Calculated properties

We ran DD-PBE0 on O-vacancy defect in an a-In-Ga-O film composition of In:Ga = 1:1 (atomic) (Δμ = 0 relative to ½O2, EF = CBM, sample 7 with 180 atoms) (remark: a learned potential made the glass; not checked against measurements; corrected for the glass's own relaxation) and found that its formation energy of the most stable site plus percolation barrier for migration, charge +2 is 4.17 eV.